## YAl3N4 (Cm), rhodium substituting for aluminum (Rh(Al)), ordered alloy, Wyckoff position 2a, coordinated by 4 N at an average distance of 1.95 Å
hybrid DFT (HSE06) results
emission width at 300 K (hole capture at charge -1): 0.55 eV

## Al8SbAs7 (F-43m), carbon substituting for aluminum (C(Al)), site 16e of an ordered alloy, neighbours 3×As and 1×Sb, ⟨d⟩ = 2.49 Å
hybrid DFT (HSE06) results
remark: this method missed its lab check on levels
emission width at 300 K (hole capture at charge 0): 0.22 eV